Simulation summary

compound; system; theory; remark; charge state stable throughout the band gap of amorphous InGa₃Zn₂O₈ [e]
Al on Ga's site with added H near the interface of amorphous Al2O3 on amorphous InGa3Zn2O8; 0.3 Å into the amorphous InGa3Zn2O8 from interface 1; HISS; "one site in one model; shallow levels aren't counted"; 1